Calculations on a surface Hf atom (bonded to 6 O, and to O of the adsorbate; 1.6 Å below the adsorbate-free surface's top heavy atom; one of 2 alike) beside intact adsorbed Si(nPr)(OMe)3 on hydroxylated m-HfO2(-111) slab with 2.3 singly coordinated and 2.3 bridge-bonded OH groups per nm² of surface (coverage = 0.76/nm2) with HSE06 ΔSCF on r2SCAN+rVV10 geometries (remark: its lab check passed, but had no case like this; less sure for a transition metal in a compound) yield a core-level Hf 4f7/2 binding-energy shift (relative to the substrate's own line) of 0.10 eV.